Compound, Symmetry, System, Method, Co–Ti distance in the lowest-energy configuration found [angstrom]
Cu, "Fm-3m, No. 225", "Co-Ti complex formed by replacing two Cu atoms with one Co and one Ti, supercell with 108 lattice sites", r2SCAN, 2.48